compound  system  functional  remark  result
amorphous HfO2 surface bearing 6.7 OH groups per nm²  reaction Hf(NMe2)4 → HfC8H24N4(H)* (in which the surface's O-H bond parts, with what it took from the surface in brackets; Hf(NMe2)4 = tetrakis(dimethylamido)hafnium) at a full inhibitor layer of hexamethyldisilazane (bound by SiMe3(NHSiMe3) + H* → SiC3H9* + SiC3H11N; 2.5 per nm²), less one molecule per cell,, 1.19 nm² cell, gas at 10 Pa  transition-state theory on optB88-vdW//r2SCAN+rVV10  not checked against measurements; a product has no bond to the surface, and might desorb; one patch of a glass that a learned potential made; the product can fall back, so it assumes a further step that takes 1 s; with estimated vibrations  log10(net TOF / s⁻¹) at 150 °C, without competing reactions -7.0; log10(net TOF / s⁻¹) at 250 °C, without competing reactions -9.5; log10(net TOF / s⁻¹) at 350 °C, without competing reactions -11.3
bare tungsten(110)  reaction Hf(NMe2)4 → C8H23HfN4* + H* (by C-H scission; Hf(NMe2)4 = tetrakis(dimethylamido)hafnium) at a full inhibitor layer of (dimethylamino)trimethylsilane (bound by SiMe3(NMe2) → SiC5H14N* + ½ H2; 2.0 per nm²), less one molecule per cell,, 1.48 nm² cell, gas at 10 Pa  transition-state theory on optB88-vdW//r2SCAN+rVV10  not checked against measurements; an unconfirmed saddle; with estimated vibrations  log10(net TOF / s⁻¹) at 150 °C, without competing reactions 4.1; log10(net TOF / s⁻¹) at 250 °C, without competing reactions 4.1; log10(net TOF / s⁻¹) at 350 °C, without competing reactions 4.0
amorphous Al2O3 surface bearing 7.2 OH groups per nm²  reaction MoF6 → MoF5* + F* at a full inhibitor layer of butylphosphonic acid (bound by BuPO3H2 + OH* → PC4H10O3* + H2O; 5.4 per nm²), 1.11 nm² cell, gas at 10 Pa  transition-state theory on optB88-vdW//r2SCAN+rVV10  not checked against measurements; from a constrained structure, not a true saddle; one patch of a glass that a learned potential made; the final products' energy is unknown; the reference layer relaxed to a lower form; the slab has a lower form; with estimated vibrations  log10(net TOF / s⁻¹) at 250 °C, without competing reactions -55.2; log10(net TOF / s⁻¹) at 400 °C, without competing reactions -43.2; log10(net TOF / s⁻¹) at 550 °C, without competing reactions -35.5
amorphous TiO2 surface bearing 4.1 OH groups per nm²  reaction O-H* + HfI4 → O-HfI3* + HI, 1.46 nm² cell, gas at 10 Pa  transition-state theory on ωB97M-V//r2SCAN+rVV10  r2SCAN+rVV10 missed its lab check on sticking probabilities; one patch of a glass that a learned potential made  log10(net TOF / s⁻¹) at 150 °C, without competing reactions 4.0; log10(net TOF / s⁻¹) at 250 °C, without competing reactions 3.9; log10(net TOF / s⁻¹) at 350 °C, without competing reactions 3.9; log10(net TOF / s⁻¹) at 450 °C, without competing reactions 3.9
a-Si3N4 with an areal density of 4.3 per nm² for NH2 and 4.3 per nm² for NH  reaction [C6H5S]* + MoO2Cl2 → Cl* + [C6H5S]MoO2Cl at a full inhibitor layer of benzenethiol (bound by PhSH + NH2* → C6H5S* + NH3; 3.4 per nm²), less one molecule per cell,, 1.16 nm² cell, gas at 10 Pa  transition-state theory on optB88-vdW//r2SCAN+rVV10  not checked against measurements; its edge-sharing tetrahedra may be unusually reactive; one patch of a glass that a learned potential made; the slab has a lower form; with estimated vibrations  log10(net TOF / s⁻¹) at 250 °C, without competing reactions -9.3; log10(net TOF / s⁻¹) at 400 °C, without competing reactions -7.3; log10(net TOF / s⁻¹) at 550 °C, without competing reactions -5.9
amorphous Ta2O5 surface bearing 4.7 OH groups per nm²  reaction O-H* + RuCpEt(CO)2 → O-RuEt(CO)2* + CpH (RuCpEt(CO)2 = dicarbonyl(cyclopentadienyl)(ethyl)ruthenium), 1.27 nm² cell, gas at 10 Pa  transition-state theory on rev-vdW-DF2//r2SCAN+rVV10  this method missed its lab check on sticking probabilities; one patch of a glass that a learned potential made; the slab has a lower form; with estimated vibrations  log10(net TOF / s⁻¹) at 150 °C, without competing reactions -8.1; log10(net TOF / s⁻¹) at 250 °C, without competing reactions -6.3; log10(net TOF / s⁻¹) at 350 °C, without competing reactions -5.1; log10(net TOF / s⁻¹) at 450 °C, without competing reactions -4.4
amorphous SiO2 surface bearing 4.1 OH groups per nm²  reaction [C11H19O2]* + HfCl4 → Cl* + [C11H19O2]HfCl3 at a full inhibitor layer of 2,2,6,6-tetramethyl-3,5-heptanedione (enol) (bound by Hthd + OH* → C11H19O2* + H2O; 1.4 per nm²), 1.45 nm² cell, gas at 10 Pa  transition-state theory on ωB97M-V//r2SCAN+rVV10  not checked against measurements; an unconfirmed saddle; one patch of a glass that a learned potential made; the reference layer relaxed to a lower form; the slab has a lower form; with estimated vibrations  log10(net TOF / s⁻¹) at 150 °C, without competing reactions -15.3; log10(net TOF / s⁻¹) at 250 °C, without competing reactions -12.6; log10(net TOF / s⁻¹) at 350 °C, without competing reactions -10.7
bare Ru(0001)  reaction SiH2(NEt2)2 → C8H21N2Si* + H* (by C-H scission; SiH2(NEt2)2 = bis(diethylamino)silane) at a full inhibitor layer of (dimethylamino)trimethylsilane (bound by SiMe3(NMe2) → SiC5H14N* + ½ H2; 1.9 per nm²), 1.57 nm² cell, gas at 10 Pa  transition-state theory on optB88-vdW//r2SCAN+rVV10  not checked against measurements; an unconfirmed saddle; assumes that the H is carried off; the inhibitors move aside, over an unknown barrier; with estimated vibrations  log10(net TOF / s⁻¹) at 150 °C, without competing reactions -4.4; log10(net TOF / s⁻¹) at 250 °C, without competing reactions -4.2; log10(net TOF / s⁻¹) at 350 °C, without competing reactions -4.1
amorphous InGaZnO4 surface bearing 6.9 OH groups per nm²  reaction O-H* + Hf(NMe2)4 → O-Hf(NMe2)3* + HNMe2 (Hf(NMe2)4 = tetrakis(dimethylamido)hafnium) at a full inhibitor layer of (dimethylamino)trimethylsilane (bound by SiMe3(NMe2) + H* → SiC3H9* + C2H7N; 3.4 per nm²), less one molecule per cell,, 1.16 nm² cell, gas at 10 Pa  transition-state theory on optB88-vdW//r2SCAN+rVV10  not checked against measurements; one patch of a glass that a learned potential made; the slab has a lower form; with estimated vibrations  log10(net TOF / s⁻¹) at 150 °C, without competing reactions -8.6; log10(net TOF / s⁻¹) at 250 °C, without competing reactions -8.3; log10(net TOF / s⁻¹) at 350 °C, without competing reactions -8.0
bare platinum(111)  reaction Hf(NEtMe)4 → C12H31HfN4* + H* (by C-H scission; Hf(NEtMe)4 = tetrakis(ethylmethylamido)hafnium), 1.07 nm² cell, gas at 10 Pa  transition-state theory on optB88-vdW//r2SCAN+rVV10  r2SCAN+rVV10 missed its lab check on sticking probabilities; assumes that the H is carried off; crowded by its periodic images; its electronic state is in doubt; with estimated vibrations  log10(net TOF / s⁻¹) at 150 °C, without competing reactions 4.0; log10(net TOF / s⁻¹) at 250 °C, without competing reactions 4.1; log10(net TOF / s⁻¹) at 350 °C, without competing reactions 4.0; log10(net TOF / s⁻¹) at 450 °C, without competing reactions 4.0
bare molybdenum(110)  reaction ZnEt2 → C4H9Zn* + H* (by C-H scission; ZnEt2 = diethylzinc), 1.12 nm² cell, gas at 10 Pa  transition-state theory on rev-vdW-DF2//r2SCAN+rVV10  this method missed its lab check on sticking probabilities; other bonds change too; with estimated vibrations  log10(net TOF / s⁻¹) at 150 °C, without competing reactions 4.4; log10(net TOF / s⁻¹) at 250 °C, without competing reactions 4.3; log10(net TOF / s⁻¹) at 350 °C, without competing reactions 4.3; log10(net TOF / s⁻¹) at 450 °C, without competing reactions 4.2
bare C54-phase TiSi2(001)  reaction RuCpEt(CO)2 → Ru(C5H5)(CO)2* + Et* (RuCpEt(CO)2 = dicarbonyl(cyclopentadienyl)(ethyl)ruthenium), 1.57 nm² cell, gas at 10 Pa  transition-state theory on rev-vdW-DF2//r2SCAN+rVV10  this method missed its lab check on sticking probabilities; a higher saddle may lie on the way; includes a rearrangement of the surface; other bonds change too; the adsorbed molecule has a nearly broken bond; the slab has a lower form; with estimated vibrations  log10(net TOF / s⁻¹) at 150 °C, without competing reactions -1.0; log10(net TOF / s⁻¹) at 250 °C, without competing reactions 1.6; log10(net TOF / s⁻¹) at 350 °C, without competing reactions 3.3; log10(net TOF / s⁻¹) at 450 °C, without competing reactions 3.4
bare copper(111)  reaction Hf(NEtMe)4 → C12H31HfN4* + H* (by C-H scission; Hf(NEtMe)4 = tetrakis(ethylmethylamido)hafnium) at a full inhibitor layer of acetic acid (bound by AcOH → C2H3O2* + ½ H2; 6.7 per nm²), less one molecule per cell,, 1.48 nm² cell, gas at 10 Pa  transition-state theory on optB88-vdW//r2SCAN+rVV10  not checked against measurements; a product has no bond to the surface, and might desorb; an unconfirmed saddle; assumes that the H is carried off; the inhibitors move aside, over an unknown barrier; with estimated vibrations  log10(net TOF / s⁻¹) at 150 °C, without competing reactions -9.5; log10(net TOF / s⁻¹) at 250 °C, without competing reactions -8.5; log10(net TOF / s⁻¹) at 350 °C, without competing reactions -7.8
amorphous Si2N2O with 1.7 NH2, 3.4 OH and 3.4 NH per nm²  reaction N-H* + AsH3 → N-AsH2* + H2, 1.18 nm² cell, gas at 10 Pa  transition-state theory on ωB97M-V//r2SCAN+rVV10  r2SCAN+rVV10 missed its lab check on sticking probabilities; its edge-sharing tetrahedra may be unusually reactive; one patch of a glass that a learned potential made; the slab has a lower form; with estimated vibrations  log10(net TOF / s⁻¹) at 150 °C, without competing reactions -24.6; log10(net TOF / s⁻¹) at 250 °C, without competing reactions -19.7; log10(net TOF / s⁻¹) at 350 °C, without competing reactions -16.4; log10(net TOF / s⁻¹) at 450 °C, without competing reactions -13.9
clean (100) surface of TiN  reaction WF6 → WF5* + F* at a full inhibitor layer of aniline (bound by aniline → C6H6N* + ½ H2; 4.5 per nm²), 1.78 nm² cell, gas at 10 Pa  transition-state theory on rev-vdW-DF2//r2SCAN+rVV10  not checked against measurements; from a constrained structure, not a true saddle; other bonds change too; the top may be a constrained point on the way into the layer; with estimated vibrations  log10(net TOF / s⁻¹) at 250 °C, without competing reactions -12.0; log10(net TOF / s⁻¹) at 400 °C, without competing reactions -9.2; log10(net TOF / s⁻¹) at 550 °C, without competing reactions -7.4
(0001)-oriented 4H-SiC whose topmost Si atoms each carry one chemisorbed H  reaction Si-H* + HfCl4 → Si-HfCl3* + HCl, 0.98 nm² cell, gas at 10 Pa  transition-state theory on ωB97M-V//r2SCAN+rVV10  r2SCAN+rVV10 missed its lab check on sticking probabilities; on the hexagonally stacked one of this polytype's two terraces; with estimated vibrations  log10(net TOF / s⁻¹) at 150 °C, without competing reactions -30.9; log10(net TOF / s⁻¹) at 250 °C, without competing reactions -25.1; log10(net TOF / s⁻¹) at 350 °C, without competing reactions -21.1; log10(net TOF / s⁻¹) at 450 °C, without competing reactions -18.2
hydroxylated m-ZrO2(-111) surface (4.5 bridging OH/nm²)  reaction O-H* + Hf(NMe2)4 → O-Hf(NMe2)3* + HNMe2 (Hf(NMe2)4 = tetrakis(dimethylamido)hafnium) at a full inhibitor layer of butanal (bound by butanal + H* → C4H9O*; 3.0 per nm²), 1.33 nm² cell, gas at 10 Pa  transition-state theory on optB88-vdW//r2SCAN+rVV10  not checked against measurements; an unconfirmed saddle; the separated products may be too high; with estimated vibrations  log10(net TOF / s⁻¹) at 150 °C, without competing reactions -9.2; log10(net TOF / s⁻¹) at 250 °C, without competing reactions -8.9; log10(net TOF / s⁻¹) at 350 °C, without competing reactions -8.6